Simulation summary

compound	symmetry	case	theory	remark	ordinary weak-field Hall coefficient at 295 K (negative if electron-like) [×10⁻¹⁰ m³/C]
HfIr3 intermetallic	Pm-3m, no. 221	at the r2SCAN equilibrium geometry	HSE06 + Boltzmann transport with a constant relaxation time	the same calculation in r2SCAN missed its lab check on Hall coefficients for a constant mean free path	3.11
B2 PdCu	Pm-3m	r2SCAN structure	HSE06 + Boltzmann transport with a constant mean free path	the same calculation in r2SCAN missed its lab check; the mean Hall coefficient's sign depends on the scattering that is assumed	-0.545